According to PET-OMat-S (machine-learned potential), a neutral Nb-on-Co antisite in NbRhCo4 (F-43m) (24-atom cell, from the pure elements) has a formation energy of 0.75 eV.

According to r2SCAN meta-GGA, neutral Ba on the Pr site (BaPr) in PrBa2SbO6 (R-3) (40 atoms per supercell, pure elements as reference) has a formation energy of 2.65 eV.

According to DFT (PBEsol), a neutral Zr monovacancy (VZr) in Ni4ZrP2 (P42/mnm) (28 atoms per supercell, pure elements as reference) has a formation energy of 3.89 eV.

According to r2SCAN+rVV10, neutral C in an interstitial position (C_i) in Al3Cu3Ni2 (P-62m) (24 atoms per supercell, pure elements as reference) has a formation energy of 2.23 eV.

According to HSE06 hybrid DFT, a neutral Hf self-interstitial (Hf_i) in ordered Hf0.5Zr0.5SnS4 (I-4m2) (24 atoms per supercell, pure elements as reference) has a formation energy of -0.73 eV.

At the PET-OMAD-S (machine-learned potential) level, a neutral Cd interstitial in Pb5CdS3Se3 (Pmm2) (24-atom cell, from the pure elements) shows a formation energy of 1.44 eV.

At the optB88-vdW level, a neutral B vacancy (4-fold site) in IrB3 (P63/mmc) (32-atom cell, Ir-rich) (remark: doubtful: it includes the strain energy of another functional's geometry) shows a formation energy of 0.09 eV.

At the MS1 level, a neutral Zn monovacancy (VZn) in Zn2MgS3 (Cmc21) (48 atoms per supercell, pure elements as reference) (remark: doubtful: it includes the strain energy of another functional's geometry) shows a formation energy of 4.61 eV.

At the r2SCAN meta-GGA level, neutral Na on the Ir site (NaIr) in IrNaS2 (R-3m) (28 atoms per supercell, pure elements as reference) shows a formation energy of -0.04 eV.

According to r2SCAN+D3(BJ), a neutral I monovacancy (VI) (next to 2 Ca and 1 Cd) in CdCa2I6 (C2/m) (27 atoms per supercell, pure elements as reference) has a formation energy of 3.42 eV.

At the r2SCAN meta-GGA level, neutral N in an interstitial position (N_i) in AlTa4S8 (I-4m2) (26 atoms per supercell, pure elements as reference) shows a formation energy of 1.84 eV.

At the DFT (PBEsol) level, a neutral As monovacancy (VAs) (site 1 of 2) in Y4As3Te (P63/mmc) (48 atoms per supercell, pure elements as reference) shows a formation energy of 3.59 eV.

According to DFT (PBEsol), a neutral Pt monovacancy (VPt) (next to 4 Cu and 4 Pt) in Cu5Pt5Ba2 (Pmmm) (24 atoms per supercell, pure elements as reference) has a formation energy of 1.91 eV.

At the DFT (PBEsol) level, a neutral Se monovacancy (VSe) (site 1 of 2) in La8GeSe4S3 (R-3m) (32 atoms per supercell, pure elements as reference) shows a formation energy of 4.23 eV.

At the r2SCAN meta-GGA level, a neutral P monovacancy (VP) (site 2 of 5) in ordered In0.375Ga0.625P (Amm2) (32 atoms per supercell, pure elements as reference) shows a formation energy of 2.89 eV.

According to TM, a neutral O interstitial in TiTa5C3 (R3) (36-atom cell, from the pure elements) (remark: doubtful: it includes the strain energy of another functional's geometry) has a formation energy of -3.15 eV.

According to WC, a neutral Ga-on-In antisite (site 2 of 5) in In5Ga3As8 (Pm) (32-atom cell, from the pure elements) (remark: doubtful: it includes the strain energy of another functional's geometry) has a formation energy of -0.21 eV.

According to DFT (PBEsol), a neutral V vacancy in a sheet of MgV2O2F8 (26-atom cell, from the pure elements) has a formation energy of 15.36 eV.

At the HSE06 hybrid DFT level, a neutral La monovacancy (VLa) in SnLa6O12 (R-3) (38 atoms per supercell, pure elements as reference) (remark: doubtful: it includes the strain energy of another functional's geometry) shows a formation energy of 16.15 eV.

According to PET-MAD-S 1.6 (machine-learned potential), a neutral Al monovacancy (VAl) (4-fold site) in Al3Pt4Y2Ge (P-4m2) (30 atoms per supercell, pure elements as reference) has a formation energy of 1.78 eV.

At the PET-OMat-S (machine-learned potential) level, a neutral N interstitial in La3PSe2 (P-3m1) (24-atom cell, from the pure elements) shows a formation energy of -0.62 eV.

At the MACE-MPA-0 (machine-learned potential) level, neutral Ir on the Ge site (IrGe) in IrLaGe (P63/mmc) (24 atoms per supercell, pure elements as reference) shows a formation energy of 0.66 eV.

According to vdW-DF-cx, neutral Rh on the Ir site (RhIr) in RhIrTi4 (P4/mmm) (24 atoms per supercell, pure elements as reference) (remark: doubtful: it includes the strain energy of another functional's geometry) has a formation energy of 0.29 eV.

According to DFT (PBEsol), a neutral Sn monovacancy (VSn) (next to 2 Ge and 2 Si) in Sn3Ge4Si5 (Cm) (24 atoms per supercell, pure elements as reference) has a formation energy of 1.36 eV.